First-principles data

According to r2SCAN, LiBa2Ag3Bi4 (P-4m2, tetragonal) has a mass per unit volume of 8.17 g cm⁻³, an energy above the lowest-energy combination of other phases of -5 meV atom⁻¹, a crystal binding energy relative to isolated atoms of 2.91 eV atom⁻¹ and a DOS at EF of 0.31 per eV per atom.